DFT results

Y2IrO6 (P21/c) | r2SCAN meta-GGA | spin-orbit-corrected cohesive energy E_coh: 5.99 eV per atom